α-cristobalite-type SiO<sub>2</sub>(101) with 4.9 CH<sub>3</sub>/nm² attached to surface silicon atoms, O atom (in O2; bonded to O, and to C of the surface) of reacted O2 (turned into CH3O2 (with CH3 from the slab, on Si)), adsorbed at a surface density of 0.61 × 10¹⁴ per cm² / r²SCAN ΔSCF on r²SCAN+rVV10 geometries (remark: its lab check passed, but had no case like this; other products may be lower; less sure, as electrons probably drifted into a level that the hole pulls down) / core-level O 1s binding energy (from the vacuum level of the adsorbate-free surface, calibrated to one measured line) 538.85 eV / core-level O 1s binding-energy shift (relative to the substrate's own line) 2.03 eV / final-state (screening) part of the O 1s shift (relative to the substrate's own line) -0.12 eV
hydroxylated m-HfO<sub>2</sub>(-111) with terminal and bridging OH coverages of 2.3 and 2.3 nm⁻², surface O atom (bonded to Mo of the adsorbate; accepting an H bond from O; 0.8 Å above the adsorbate-free surface's top heavy atom) beside the adsorbed product of the step O-H* + MoCl5 → O-MoCl4* + HCl, adsorbed at a surface density of 0.76 × 10¹⁴ per cm² / PBEsol ΔSCF on r²SCAN+rVV10 geometries (remark: its lab check passed, but had no case like this; the product may have lower forms) / core-level O 1s binding energy (from the vacuum level of the adsorbate-free surface, calibrated to one measured line) 536.41 eV / core-level O 1s binding-energy shift (relative to the substrate's own line) 1.07 eV
hydroxylated α-Al<sub>2</sub>O<sub>3</sub>(1-102) surface with 4.1 terminal and 4.1 bridging OH groups per nm², surface O atom (bonded to H and Al; accepting an H bond from O; level with the surface's top heavy atom; one of 5 alike) / r²SCAN ΔSCF on r²SCAN+rVV10 geometries / core-level O 1s binding energy (from the vacuum level, calibrated to one measured line) 536.35 eV / core-level O 1s binding-energy shift (relative to the substrate's own line) 0.53 eV / initial-state part of the O 1s shift (relative to the substrate's own line) -0.34 eV / final-state (screening) part of the O 1s shift (relative to the substrate's own line) 0.87 eV